Simulation summary

rhombohedral Al$_{6}$C$_{3}$N$_{2}$ (R$\bar{3}$m)
functional: PBE
lattice constant a: 3.275 Å
lattice constant c: 40.52 Å
density: 2.990 g/cm³
mean distance to the nearest neighbour: 1.913 Å
lab value: a = 3.248, c = 40.03 Å (X-ray diffraction), density 3.076 g/cm³ (X-ray density, X-ray diffraction)